DFT results

Calculations on the La4Al3O10 (001) surface (I4/mmm, no. 139) with DFT-r2SCAN yield a work function Φ of 2.84 eV.